Calculated properties

* AlN(10-10), with one F on each top Al and one H on each top N, recoil ejection of NH from the surface, COM kick to NH along the outward normal, 3 N-Al bonds to slab, group's N at depth 1.60 Å from topmost atom, A_cell = 0.93 nm², T = 0 K: r2SCAN molecular dynamics (remark: not checked against measurements) outward kinetic energy left to the NH once it has escaped (estimated after a recoil of 11.63 eV) 1.59 eV
* β-Si3N4(0001) with 6.0 NH2 and 6.0 NH per nm², recoil ejection of NH from the surface, kick along the outward normal to the group NH as a whole, which has 2 N-Si bonds to the surface and whose N lies 2.35 Å below the highest atom, 1.50 nm² cell at 0 K: r2SCAN molecular dynamics (remark: not checked against measurements) outward kinetic energy left to the NH once it has escaped (estimated after a recoil of 11.26 eV) 0.14 eV, outward kinetic energy left to the NH once it has escaped (estimated after a recoil of 11.93 eV) 1.70 eV, outward kinetic energy left to the NH once it has escaped (estimated after a recoil of 13.34 eV) 3.85 eV